At the B2GP-PLYP-D3(BJ)//ωB97X-D3(BJ) level, the gas-phase dissociative ionization e⁻ + OsF2 → OsF + F⁺ + 2 e⁻ (remark: not checked against measurements; includes a large, rough spin-orbit shift) shows a 0 K thermochemical threshold energy of 22.53 eV.

According to r2SCAN, Nb5Cu4Si4 in I4/m, #87 (after r2SCAN structural relaxation) has a ballistic-limit conductance per cross-sectional area, current crossing the (001) plane of 0.301 ×10¹⁵ S/m², a ballistic-limit conductance per cross-sectional area, current crossing the (100) plane of 0.249 ×10¹⁵ S/m², a ballistic-limit conductance per cross-sectional area, current crossing the (110) plane of 0.253 ×10¹⁵ S/m², a ballistic-limit conductance per cross-sectional area, current crossing the (101) plane of 0.297 ×10¹⁵ S/m² and a ballistic-limit conductance per cross-sectional area, current crossing the (111) plane of 0.292 ×10¹⁵ S/m².

At the r2SCAN+rVV10 level, a surface O atom (bonded to Si, and to Sn of the adsorbate; level with the adsorbate-free surface's top heavy atom) beside reacted Sn(iPr)(NMe2)3 (turned into C9H27N3Sn (with H2 from the slab, on O)) on (101) face of alpha-cristobalite SiO2 carrying 4.9 hydroxyls per square nanometre as single silanols (adsorbed at an areal density of 0.61/nm²) (remark: other products may be lower) shows an O–Si bond length of 1.59 Å and an O–Sn(ads) bond length of 2.05 Å.

According to rev-vdW-DF2//r2SCAN+rVV10, GeH4 adsorbed on amorphous HfO2 surface with an OH density of 6.7 nm⁻² (supercell area of 1.19 nm²) (remark: not checked against measurements; one patch of a glass that a learned potential made) has an energy change on adsorption of the intact molecule (negative if bound) of -0.32 eV.

According to scalar-relativistic MP2, an isolated neutral Cu–Ru atom pair (ΔE = E_pair − ΣE_atom, lowest electronic state identified) (remark: not checked against measurements) has an interaction energy ΔE_int at 0.3 Å of 8122.1 eV, an interaction energy ΔE_int at 0.35 Å of 5460.0 eV, an interaction energy ΔE_int at 0.4 Å of 3779.5 eV, an interaction energy ΔE_int at 0.45 Å of 2702.9 eV, an interaction energy ΔE_int at 0.5 Å of 1987.4 eV and an interaction energy ΔE_int at 0.6 Å of 1044.9 eV.

At the transition-state theory on r2SCAN on r2SCAN+rVV10 geometries level, one CO2 molecule in BPSG with an atomic ratio B:P:Si = 3:2:14 (modeled as Si28B6P4O75) (remark: not checked against measurements; the glass is a bond-switching model; may hold only below about 10^4 Pa; uncertain by an order of magnitude or more; a real film may be far more permeable) shows a dilute-gas permeability at 25 °C (log10 of the value in mol/(m s Pa), median of 5 cells) of -35.9.

At the HSE06 on r2SCAN geometries level, an In atom (neighbours O at 2.08, 2.11, 2.17, 2.21 and 2.25 Å; nearest metal Zn at 3.15 Å; 2.44 Å from the defect) at an O vacancy (charge +2; the missing O was bonded to 3 In and 1 Zn; nearest metals Zn at 2.1 Å, In at 2.4 Å, In at 2.7 Å, In at 2.8 Å and Ga at 3.2 Å) in amorphous oxide with a metal composition of In:Ga:Zn = 4:1:1 (remark: such values missed their lab check, which had only other elements; a learned potential made the glass; includes a lasting rearrangement of the glass) shows a quadrupole coupling constant C_Q of ¹¹⁵In of 326 MHz and a quadrupolar asymmetry parameter ηQ of 0.34.

At the r2SCAN+rVV10//rev-vdW-DF2 level, Br loss from SiHBr2* to give SiHBr* and Br* on the Si-terminated (210) facet of TiSi (axis convention b < c < a) (remark: not checked against measurements) shows a reaction energy relative to isolated adsorbed species, without coadsorbate interactions of -0.05 eV.

According to ωB97M-V//PBE0-D3(BJ), the gas-phase reaction TeH(nPr) → Te + C3H8 (remark: not checked against measurements; spin-orbit coupling is treated only roughly) has a ΔrH(298 K) of 62.8 kJ mol⁻¹, a free energy change ΔG for the reaction at 298 K, 1 bar of 30 kJ mol⁻¹, a free energy change ΔG for the reaction at 500 K, 1 bar of 8 kJ mol⁻¹ and a free energy change ΔG for the reaction at 700 K, 1 bar of -13 kJ mol⁻¹.

At the PBEsol level, substitutional vanadium in Co in Fm-3m, #225 (remark: the same calculation in RPBE missed its lab check) shows a V_rel of 0.4 Å3, a slope of the defect formation energy versus biaxial strain in the (111) plane (tensile positive) of -8 meV/% and a slope of defect formation energy vs. axial tensile strain, uniaxial stress in the [100] direction of -1 meV/%.

According to r2SCAN on HSE06 geometries, interstitial H (H_i) in theta-Al2O3 in C2/m, #12 (charge 0, spin 1/2, about Cs symmetry, nucleus: Al with 6 O at 1.85 to 2.01 Å, 4.01 Å from the atom with the most spin, mean of 2 alike) (remark: this charge is never the stable one) has an e²qQ/h of ²⁷Al of 2.88 MHz and a spin-up minus spin-down electron count in the atom's Voronoi cell of 0.005 electrons.

According to r2SCAN, N at the Σ13 (431)[-111] STGB in bcc Mo (solute concentration at the boundary of 1 atom/1.01 nm²) (remark: not checked against measurements) has a free-surface segregation energy from an interstitial site in bulk Mo (negative if bound), solute left where the cleavage finds it of -2.20 eV.

According to PBE0-D3(BJ)//ωB97X-D3(BJ), the gas-phase dissociative ionization e⁻ + ZrCl2Br → ZrCl2 + Br⁺ + 2 e⁻ (remark: not checked against measurements) has a 0 K thermochemical threshold energy of 16.31 eV.

According to LAK on r2SCAN geometries, an O atom (bonded to 1 In, 2 Ga and 1 Zn at 1.86 to 2.27 Å) in InGaZnO4 with an amorphous structure (undefected host, quenched structure no. 6) (remark: such values missed their lab check; a learned potential made the glass) has a ¹⁷O quadrupole coupling C_Q (eQV_zz/h) of -2.23 MHz.

According to r2SCAN+rVV10, the reaction H2O(g) → O(surface) + H2(g) on Al(110) + 17.8 O/nm² (adsorbed on the bare surface) (cell area 0.90 nm²) (remark: this method missed its lab check; a rebuilt layer, which a real surface needn't reach) has a ΔEr averaged over coverage from 0 to this value of -2.55 eV.

At the rev-vdW-DF2 level, the surface reaction CH2N* → HCN* + H* on the Si-terminated IrSi(011) surface (axes b < a < c) shows a breaking C-H bond distance at the TS of 1.55 Å, a modulus of the imaginary harmonic frequency of the transition structure on a rigid slab of 821 cm^-1, a net charge on the adsorbate at the saddle point (Bader partitioning) of -0.98 e and a zero-point energy correction to the forward activation energy of -0.14 eV.

At the PBEsol ΔSCF on r2SCAN+rVV10 geometries level, a surface Ru atom (bonded to 6 Al and 4 Ru, and to N of the adsorbate; 0.2 Å above the adsorbate-free surface's top heavy atom; one of 2 alike) beside intact adsorbed NH2 on clean RuAl(110) slab (adsorbed at an areal density of 1.00/nm²) (remark: its lab check passed, but had no case like this) shows a XPS chemical shift of Ru 3d5/2 from the substrate component of 0.35 eV.

At the r2SCAN+rVV10 level, a free-standing (01-11) film of 6 cation layers cut from hexagonal (P-3m1) La2O3 (Miller indices referred to a 3.9 × 3.9 × 6.1 Å cell, 2×1 surface cell, 5 H2O adsorbed per 55 Å² cell on each surface) (remark: this method missed its lab check) shows a surface energy σ (mean of both faces, relative to the crystal and free H2O at 0 K) of -0.80 J m-2 and an integral adsorption energy per H2O, starting from the uncovered film (negative for exothermic uptake) of -1.182 eV.

At the r2SCAN level, interstitial hydrogen in amorphous indium gallium zinc oxide (In:Ga:Zn = 2:1:1) (171-atom supercell, sample 8, EF at the CBM, referenced to ½H2) (remark: a learned potential made the glass; the activation energy is too high, to judge by measurements) shows a formation energy of the most stable site plus percolation barrier for migration, charge +1 of -0.02 eV.

At the ωB97M-V/C-PCM//B3LYP-D4 level, the aqueous cleavage of the Si-Si bond of Si(AsH2)(SiH3)(OH)-SiH3 (a cluster model of silicon with arsenic) by water (+3 explicit H2O, pure H2O, direct, no adduct) (remark: this method missed its lab check; in ωB97M-V/SMD it lies below a neighboring minimum, so is no barrier from that side) shows a free energy at 25 °C of the second activated complex (3 hydrogen transfers) relative to the sum of the individual reactant free energies of 101.4 kJ mol⁻¹.

At the PBEsol level, Lu-substituted wurtzite AlN (8.33% cation-site substitution) ((0001) film, +2% biaxial strain, one Al44Lu4N48 SQS, lowest-barrier unconstrained switching path found, 48 f.u.) (remark: not checked against measurements) shows a polarisation switching barrier of 69.0 meV per formula unit.

At the r2SCAN on HSE06 geometries level, Cl on O's site in monoclinic ZrO2 in P21/c (charge +2, spin 1/2, on the O site with 3 Zr at a mean 2.09 Å, about C1 symmetry, nucleus: O with 3 Zr at 2.15 to 2.33 Å and 1 Cl at 2.40 Å, with the most spin) (remark: this charge is never the stable one) shows a ¹⁷O nuclear quadrupole coupling e²Qq/h of -11.0 MHz and a spin-up minus spin-down electron count in the atom's Voronoi cell of 0.656 electrons.

According to r2SCAN, an O atom (bonded to 4 Zn; 3.37 Å from the defect) at interstitial H (charge -1; as H on metal; nearest metals Zn at 1.6 Å, Zn at 1.9 Å, Zn at 2.6 Å, Zn at 2.8 Å and Zn at 2.9 Å) in amorphous In-Ga-Zn oxide (In:Ga:Zn = 1:1:4) (remark: such values missed their lab check; a learned potential made the glass; usually not the lowest form at this charge; includes a lasting rearrangement of the glass) has a ¹⁷O quadrupole coupling C_Q (eQV_zz/h) of 3.00 MHz and a quadrupolar asymmetry parameter ηQ of 0.55.

At the r2SCAN+rVV10 level, antipolar orthorhombic (Pbca) HfO2 with La on 12.5% of the cation sites and F on 6.25% of the anion sites (stress-free, one quasi-random Hf28La4O60F4 cell) shows a cell volume divided by the number of cation sites of 34.65 Å3.

According to HSE06 on r2SCAN geometries, Si (Fd-3m) with Bi on 1.56% of the Si sites (7.7×10²⁰ cm⁻³) (periodic array of neutral dopants, at the undoped r2SCAN lattice, no spin-orbit coupling) (remark: this method missed its lab check) has a calculated carrier-induced bandgap shift at matched electron density (undoped host, uniform neutralising background) of -0.024 eV, an optical effective mass for the same electron doping modelled by a uniform neutralising background instead of dopants of 0.351 m_e and an unscreened plasma energy Ep of the undoped host with an equal conduction-electron density on a uniform positive background of 1.75 eV.

At the scalar-relativistic r2SCAN level, an isolated neutral Al–Cu atom pair (different orbitals for different spins, lowest state found) (remark: spin-contaminated, so the true ground state's may differ) shows a Nα − Nβ at R = 0.8 Å of 2.

At the LDA level, Pca2₁ HfO2 with an uncompensated oxygen-vacancy concentration of 1.56% of the O sublattice ((001) film at -2% biaxial strain, Hf32O63 cell, uniform polarization reversal with oxygen crossing the cation planes, through Pbcm) (remark: not checked against measurements) shows a polarisation switching barrier of 134.7 meV per formula unit, an energy difference between the reversed and initial states at fixed dopant positions of 0.1 meV per formula unit and a c-axis spontaneous polarization, half the polarization change on switching of 66.6 μC/cm².

According to r2SCAN, a Cu self-interstitial (Cu_i) in Cu3Al in Pmmn, #59 (two copper atoms sharing one Cu site, aligned roughly along ⟨10-1⟩, axes chosen so that a < b) has a ΔV_rel, 128-site supercell of 21.6 Å3 and a Q_Bader(Cu_i) of -0.71 e.

At the transition-state theory on rev-vdW-DF2//r2SCAN+rVV10 level, the reaction [S]* + Hf(NMe2)4 → NMe2* + [S]Hf(NMe2)3* (Hf(NMe2)4 = tetrakis(dimethylamido)hafnium) at a full inhibitor layer of benzenethiol (bound by PhSH → C6H5* + S* + ½ H2; 2.0 per nm²) on bare W(110) (1.48 nm² cell, gas at 10 Pa) (remark: not checked against measurements; an unconfirmed saddle; the product can fall back, so it assumes a further step that takes 1 s; with estimated vibrations) shows a log10 of the net turnover frequency in s⁻¹ at 150 °C, neglecting competing reactions of -17.4, a log10 of the net turnover frequency in s⁻¹ at 250 °C, neglecting competing reactions of -17.0 and a log10 of the net turnover frequency in s⁻¹ at 350 °C, neglecting competing reactions of -17.4.

According to r2SCAN + T-matrix and Boltzmann transport, interstitial Cu (Cu_i) in MgO (charge state +1, free-carrier scattering neglected) (remark: this method missed its lab check on dopants that give free carriers; the defect's scattering is probably a little low; may not be converged in the phonon mesh; rough, as an atom is too loosely held to be harmonic) has a critical defect concentration for a 10% drop in κL at room temperature of 1.3e+19 cm^-3 and a critical defect concentration for a 50% drop in κL at room temperature of 1.9e+20 cm^-3.

According to B3LYP-D4/C-PCM, the first activated complex in the rupture of the Si-N bond of the SiCN model cluster Si(CH3)(OH)2-NHSiH3 by the combined action of HF and H3O⁺ in aqueous medium (3 further explicit waters, etchant at 1 mol/L, its parts already together, associative path; at this point: Si-F forms and 2 H transfers) has a length of the Si–N bond to the leaving group of 1.864 Å, a magnitude of the unstable-mode frequency of 190 cm^-1, an internuclear distance of the nascent Si–F bond of 2.359 Å and an angle θ between the incipient bond and the bond to the leaving group (LG) of 171 °.

According to RPBE//r2SCAN+rVV10, HCl/Y2O3(111) (bixbyite phase, coverage 6.2 nm⁻², clean starting surface) (cell area 1.94 nm²) (remark: a rebuilt layer, which a real surface needn't reach) has a shift of the vacuum level from the unmodified surface, relative to the potential deep in the slab of 1.04 eV.